Simulation summary

[DFT (r2SCAN)] MoN [Pnma], interstitial Cu (remark: not checked against measurements; the perfect host can distort, which makes this less sure): solution energy (against bulk Cu) = 6.53 eV
[DFT-PBEsol] 7 atomic planes of B1 TiN(111), N-terminated, between MnP-type PtSi(010) electrodes, bottom layer first, near-coincidence cell with 3, 13 and 3 surface unit cells, strain no more than 2.8%, twist angles between neighbouring crystals' close-packed directions θ1 = 1°, θ2 = 1° (remark: the same calculation in r2SCAN missed its lab check; an idealized interface; a lower structure may exist): work of adhesion (between the TiN and the upper PtSi) = 2.56 J/m²
[harmonic transition-state theory on rev-vdW-DF2] dissociation of adsorbed SiI2 into adsorbed SiI and I on the Ni/Si-terminated NiSi(111) surface (remark: this method missed its lab check on barriers; the surface itself rearranges; a bond is so stretched that an adsorbate may be little more than its pieces; the saddle has no imaginary mode on a rigid slab; the barrier may be too low, as DFT didn't follow the whole path): log10 of the forward rate constant in s⁻¹ (200 °C) = 11.8, log10 of the forward rate constant in s⁻¹ (300 °C) = 11.8, log10 of the forward rate constant in s⁻¹ (400 °C) = 11.9
[HSE06 ΔSCF] SiO2 on (111) silicon, Si atom (bonded to 4 Si at 2.36 to 2.43 Å; 2.6 Å from the defect's centre; 1.5 Å into the Si from the interface) at interstitial H (charge -1; 0.5 Å into the amorphous SiO2 from the interface) in a stack (remark: atoms' shifts narrowly missed their lab check; one small model of the interface; the frozen core made Si's shifts 12% too large in test molecules): core-level Si 2p binding-energy shift (relative to the same atom without the defect) = -0.94 eV
[B2GP-PLYP-D3(BJ)//ωB97X-D3(BJ)] polar dissociation of an isolated PF5 molecule to PF4⁺ and F⁻ by electron impact (remark: not checked against measurements): thermochemical threshold energy at 0 K = 9.70 eV
[CCSD(T)//ωB97X-D3(BJ)] gas-phase dissociative ionization e⁻ + Si(NMe2)(OMe) → Si(OMe)⁺ + NMe2 + 2 e⁻ (remark: not checked against measurements): thermochemical threshold energy at 0 K = 10.22 eV
[DFT (r2SCAN)] zinc-blende GaAs [F-43m], hydrogen at an interstitial site, at the global minimum of its migration energy profile (remark: this method missed its lab check): relaxation volume (charge -1, Fermi level at the valence band top) = 3.0 Å³, relaxation volume (charge -1, Fermi level at the conduction band bottom) = -14.7 Å³
[r2SCAN + one-dimensional multiphonon theory with HSE06 coupling] hexagonal GaN, nickel-for-gallium substitution, overall spin moment 3 μB when the defect charge is 0, 2 μB when it is -1 (remark: other routes probably dominate; such values missed their lab check badly, and real capture can be far faster): direct multiphonon capture cross-section at 300 K (hole capture at charge -1) = 3e-18 cm²
[optB88-vdW//r2SCAN+rVV10] bare Ru(0001), RuO4 adsorbed on a full inhibitor layer of butylphosphonic acid (bound by BuPO3H2 → PC4H10O3* + ½ H2; 5.7 per nm²), less one molecule per cell,, 1.57 nm² cell (remark: not checked against measurements; it binds more strongly between the inhibitors; the adsorbed precursor is ionized, so this holds only at about one per cell; the reference layer relaxed to a lower form): molecular adsorption energy (negative if bound) = -1.40 eV
[hybrid DFT (HSE06)] NbIr [Pmma], r2SCAN-relaxed structure, b < c < a: ballistic conductance per area (across the (001) plane) = 0.772 ×10¹⁵ S/m², ballistic conductance per area (across the (100) plane) = 0.660 ×10¹⁵ S/m², ballistic conductance per area (across the (010) plane) = 0.941 ×10¹⁵ S/m², ballistic conductance per area (across the (110) plane) = 0.950 ×10¹⁵ S/m², ballistic conductance per area (across the (101) plane) = 0.782 ×10¹⁵ S/m², ballistic conductance per area (across the (011) plane) = 0.971 ×10¹⁵ S/m²
[transition-state theory on ωB97M-V//r2SCAN+rVV10] otherwise H-saturated 4H-SiC(0001), reaction SiHCl3(g) → SiCl3* + H* (dissociative adsorption) at two neighbouring top atoms (bare Si and bare Si), slab model with a 0.98 nm² lateral cell (remark: r2SCAN+rVV10 missed its lab check on barriers; a barrierless path may exist; a spin crossing wasn't calculated; its electronic state is in doubt): log10 of the rate of crossing the barrier in s⁻¹ (from the gas at 1 Torr, per free site, 1100 °C) = 2.9, log10 of the rate of crossing the barrier in s⁻¹ (from the gas at 1 Torr, per free site, 1350 °C) = 2.9, log10 of the rate of crossing the barrier in s⁻¹ (from the gas at 1 Torr, per free site, 1600 °C) = 2.9, log10 of the rate constant of crossing the barrier in s⁻¹ (from the adsorbed state, 1100 °C) = 12.2
[r2SCAN+rVV10] α-cristobalite SiO2(101) with 4.9 single silanols per nm², etch step (*O)SiF3 + NH3(g) → *OH + SiF3(NH2)(g) (NH3 breaking the last Si-O back bond; once the site has reacted with 2 HF), 1.63 nm² cell: zero-point correction to the activation barrier (from the adsorbed state) = -0.07 eV, zero-point correction to the transition-state energy (relative to the separated reactants) = 0.09 eV, zero-point correction to the adsorption energy before reaction = 0.16 eV, zero-point correction to the reaction energy (from the separated reactants to the separated products) = 0.02 eV